Computed values

Q: What does r²SCAN give for a neutral missing Zr atom (VZr) in orthorhombic Zr-Au-In-Sn compound ZrAuInSn in Pmmm (supercell of 32 atoms)?
A: The mean radial displacement of the defect's first coordination shell (positive outward) is -0.079 Å and the largest host-atom relaxation distance is 0.178 Å.

Task: estimate the HSE result for a triclinic Au-Zn-Al compound Au8ZnAl2(001) slab in P-1 (thickness t = 6.6 Å).
Answer: calculated E_g 0.00 eV

Task: estimate the PET-OMat-S (machine-learned potential) result for tetragonal La-Pd-Al compound LaPd4Al2 in I4/mmm.
Answer: atomic volume 17.6 Å³ per atom

Task: estimate the GGA-PBEsol result for a monoclinic Al6AsSb5(100) slab in C2 (thickness t = 19.3 Å).
Answer: EA 4.35 eV